DFT results

When SrZnSbF (P4/nmm) is calculated with DFT-PBEsol, the shear modulus (Hill average) is 11.72 GPa, the Young's modulus (Hill average) is 32.65 GPa, the elastic constant C11 is 105.4 GPa, the elastic constant C12 is 28.53 GPa, the elastic constant C13 is 35.03 GPa and the elastic constant C33 is 61.84 GPa.

We ran PET-OMat-S (machine-learned potential) on Al3PN2 (Cmc2_1) and found that its shear modulus (Hill average) is 92.58 GPa, its Young's modulus (Hill average) is 228.1 GPa, its highest zone-centre vibration of the computed cell is 658.5 cm⁻¹, its energy of mixing from AlN and AlP in the P63mc structure is 137.2 meV/atom, its Poisson's ratio (Hill average) is 0.232 and its Vickers hardness (empirical estimate) is 13.98 GPa.

When Na3ScIn2S6 (C2/m) is calculated with DFT-PBEsol, the shear modulus (Hill average) is 30.75 GPa, the Young's modulus (Hill average) is 77.14 GPa, the highest zone-centre vibration of the computed cell is 295.1 cm⁻¹, the energy of mixing from NaInS2 and NaScS2 in the R-3m structure is 21.92 meV/atom, the Poisson's ratio (Hill average) is 0.254 and the longitudinal speed of sound in a polycrystal is 5.073 km/s.

When GeSSe (P3m1) is calculated with PBEsol+D3, the shear modulus (Hill average) is 21.97 GPa, the Young's modulus (Hill average) is 55.98 GPa, the elastic constant C11 is 131.4 GPa, the elastic constant C12 is 48.52 GPa, the elastic constant C13 is 20.83 GPa and the elastic constant C33 is 31.32 GPa.